Formula & Symmetry & Method & Bulk modulus B [GPa] \\
\hline
Mg2PbSiAs4 & I-4 & CAM-B3LYP & 58 \\
cubic V2W & Fd-3m, No. 227 & DFT-r2SCAN & 250 \\
tetragonal Ti4ScHf3As4 & I4mm, No. 107 & DFT-PBEsol & 146 \\
trigonal Ni2LaBaSb2 & P-3m1, No. 164 & DFT-HSE06 & 69 \\
cubic Ru7Co & Fm-3m, No. 225 & DFT-HSE06 & 346 \\
Ag2CaSnSe4 & I-42m & SevenNet-l3i5 (machine-learned potential) & 35 \\
rhombohedral Ga6InP5As2 & R3m, No. 160 & PET-OMat-S (machine-learned potential) & 66 \\
monoclinic CoAgSeS & Cm, No. 8 & DFT-PBEsol & 95 \\